First-principles data

We ran r2SCAN meta-GGA on Sc3P2Bi in P63/mmc and found that its density of states within about 0.4 eV of the Fermi level is 0.361 states/eV per atom. We ran r2SCAN+D3(BJ) on ordered GaSe0.75S0.25 in P6_3mc, hexagonal (remark: doubtful) and found that its electron effective mass is 0.18 electron masses. When Ag5Ga2 in P-1, triclinic is calculated with DFT (PBEsol), the density is 9.816 g/cm³, the mean distance to the nearest neighbour is 2.777 Å, the lattice constant a is 4.882 Å, the lattice constant b is 4.931 Å, the lattice constant c is 5.018 Å and the mean distance from the Ga site to its 12 nearest neighbours is 2.847 Å. We ran rVV10 on Hf4NbS8Te2 in P3m1, trigonal and found that its volume is 23.7 Å³ per atom. When BaAuSn3 in I4mm, tetragonal (-1% biaxial strain in the (001) plane) is calculated with DFT (PBEsol), the density of states within about 0.2 eV of the Fermi level is 0.243 states/eV per atom, the energy relative to the unstrained cell is 1.322 meV/atom and the mean in-plane stress, positive in tension is -0.788 GPa. We ran mBEEF on Tl8Al in I4/mmm and found that its computed band gap is 0.00 eV. When I2Br in C2, monoclinic (+1% uniaxial strain along [100], other dimensions held) is calculated with GLLB-SC, the electron effective mass is 0.84 electron masses. We ran r2SCAN meta-GGA on RhPt5 in P4/mmm, tetragonal and found that its formation energy is -0.01 eV per atom. When Al7N3Sb2As2 in P1, triclinic is calculated with PBEsol+D3, the computed smallest direct gap is 0.911 eV. We ran r2SCAN meta-GGA on Au3Cu2 in P-3m1, trigonal (+2.4% uniaxial strain along [11-20]) and found that its mean transverse strain is -1.147 %. When Ti5Nb in P6/mmm is calculated with HSE06 hybrid DFT, the computed band gap is 0.00 eV. When Ca2Ni3As in R-3m, rhombohedral is calculated with PBEsol+DMFT, the largest lasting moment of a d shell in the paramagnet is 0.074 μB, the largest instantaneous moment of a d shell is 0.938 μB and the mass enhancement of the quasiparticles is 1.261.